First-principles data

Q: What does HSE06 hybrid DFT give for Cr on Al's site in GaAl7N8 [Cm] (an ordered alloy, on the 4b site with 4 N neighbours at a mean 1.89 Å)?
A: The Cr–N nearest-neighbour bond length for charge -1 is 2.03 Å, the Cr displacement from the ideal lattice site, charge state -1 is 0.05 Å, the Cr–N nearest-neighbour bond length for charge -2 is 2.11 Å and the Cr displacement from the ideal lattice site, charge state -2 is 0.12 Å.

Q: What does HSE06 hybrid DFT give for a Cr dopant on an In site (Cr(In)) in InAl7N8 [Cm] (ordered phase of the alloy)?
A: The Cr–N nearest-neighbour bond length for charge -1 is 2.03 Å and the Cr displacement from the ideal lattice site, charge state -1 is 0.05 Å.